Computed values

DFT-PBEsol predicts that Cs₃O₄F [No. 139] (on the lattice of Rb3O4F) has a min. optical phonon freq. at Γ (imag. as negative) of 22.20 cm^-1.
DFT-r2SCAN gives Tl₂Ba₂O₅ [No. 46] (-1.2% biaxial strain in the (001) plane) a strain energy E_s of 2.411 meV atom⁻¹ and an average in-plane normal stress (+ tensile, − compressive) of -1.750 GPa.
optB88-vdW predicts that Pb2Hg2STe3 [R3m] has a formation enthalpy of -0.2 eV per atom.
CAM-B3LYP gives InIrBe₄ [No. 216] (on the lattice of Be4IrAl) a theoretical smallest valence-to-conduction band gap at the same k-point of 3.715 eV.
SevenNet-l3i5 (machine-learned potential) predicts that InTi₄C₂S [No. 187] (remark: without LO-TO splitting) has a top zone-centre optical mode of 559 cm^-1.
MS0 gives Hf3ZrCN3 [Pmmm] a formation enthalpy of -1.6 eV per atom.
PET-OMat-S (machine-learned potential) predicts that InZnMg₂ [No. 65] has a bulk modulus of 41 GPa.
DFT-PBEsol gives NbSn₂ScO₆ [No. 38] (remark: without LO-TO splitting) a top zone-centre optical mode of 730 cm^-1.
DFT-PBEsol gives K₂SbBr₅ [No. 5] (remark: without LO-TO splitting) a top zone-centre optical mode of 168 cm^-1.
mBJ gives Ga₂ZnSTe₃ [No. 1] an average electron effective mass of 0.27 m₀.
PET-MAD-S 1.6 (machine-learned potential) gives PdRaCl₆ [No. 166] a modulus of rigidity (Hill average) of 9.91 GPa, a Hill-averaged Young's modulus of 25.91 GPa, an elastic constant C11 of 25.60 GPa, an elastic constant C12 of 13.87 GPa, an elastic constant C13 of 18.97 GPa and an elastic constant C33 of 69.35 GPa.
EAM (force field) predicts that CuAg₂Mo₂ [No. 107] (+1.6% uniaxial strain along [001]) (remark: doubtful: it relaxed to a cell whose proportions differ from the given one's by over 8%) has a strain energy E_s of 0.781 meV atom⁻¹ and a σ (uniaxial, tension positive) of 0.975 GPa.